First-principles data

1. CaBi2PdO6 (space group R3): r2SCAN meta-GGA bulk elastic modulus 98 GPa